r2SCAN+rVV10 predicts that a (102)-oriented surface of tetragonal HgBeTe2 in I-42d has an ionization potential of 5.35 eV.

HSEsol predicts that trigonal InGeO3 in P-31m has an energy of formation of -1.69 eV per atom.

DFT (r2SCAN) predicts that monoclinic Sr4RhPt in C2/c has an energy of formation of -0.45 eV per atom.

DFT (r2SCAN) gives triclinic Ba3Bi2V3O14 in P-1 a shear modulus of 24 GPa and a Young's modulus of 60 GPa.

hybrid DFT (HSE06) predicts that monoclinic Cu2CdIn2Se5 in Cm has a lattice thermal conductivity in its best direction at 300 K by the Boltzmann equation in HSE06 of 5.05 W/(m K).

anisotropic Eliashberg theory in r2SCAN predicts that WMo5 in Cmmm has a superconducting temperature by anisotropic Eliashberg theory in r2SCAN of 0.5 K.

DFT (r2SCAN) gives BaCoRuP2 in I-4m2 a resistivity at 300 K of a square wire 8 nm wide in r2SCAN, with any correction for spin-orbit coupling of 39.2 μΩ cm, a Drude lifetime of the electrons at 300 K in r2SCAN, with any correction for spin-orbit coupling of 18.4 fs, a phonon-limited resistivity at 77 K by Ziman's formula in r2SCAN, with any correction for spin-orbit coupling of 3.05 μΩ cm, a plasma energy in r2SCAN, with any correction for spin-orbit coupling of 3.37 eV, a rise of the phonon-limited resistivity with temperature at 300 K in r2SCAN, with any correction for spin-orbit coupling of 0.385 % per K and a ratio of the highest to the lowest resistivity by direction in r2SCAN, with any correction for spin-orbit coupling of 3.19.

DFT (r2SCAN) gives Rb3DyV2O8 in P-3m1 a lowest optical vibration of 30 cm⁻¹ and a width of negative permittivity between 770 and 1250 cm⁻¹ of 43.3 cm⁻¹.

HSE06+D3 predicts that BiAsSe3 in Pnma has a volume of 24.7 Å³ per atom.

DFT (r2SCAN) gives Zr3BN in Cmcm an energy of formation of -1.08 eV per atom.

PBEsol, with HSE06's band energies gives CaPo in Fm-3m an acoustic phonons' share of the holes' resistance, to the nearest 5% of 5 %, a momentum relaxation time of holes of 28 fs, a size of the Seebeck coefficient with 10¹⁸ holes per cm³, by that model of 370 μV/K, a holes' density-of-states mass on HSE06's bands of 0.49 mₑ and a weighted hole mobility, the mobility times the density-of-states mass to the power 3/2 of 47 cm²/(V s).

Boltzmann equation in r2SCAN, with Ba's mass set to 40 gives orthorhombic BaSiN2 in Cmce (temperature: 300, mass of: Ba, mass: 40.0) a share of the lattice thermal conductivity that is tunnelling between modes at 300 K by the Boltzmann equation in r2SCAN, with one element's mass changed of 3.81 %, a share of the heat-carrying phonons' scattering that is by four-phonon collisions at 300 K by the Boltzmann equation in r2SCAN, with one element's mass changed of 6.1 %, a free path beyond which half of the heat is carried at 300 K by the Boltzmann equation in r2SCAN, with one element's mass changed of 26.9 nm, a lattice thermal conductivity along a at 300 K by the Boltzmann equation in r2SCAN, with one element's mass changed of 12.09 W/(m K), a lattice thermal conductivity along b at 300 K by the Boltzmann equation in r2SCAN, with one element's mass changed of 5.52 W/(m K) and a lattice thermal conductivity along c at 300 K by the Boltzmann equation in r2SCAN, with one element's mass changed of 10.95 W/(m K).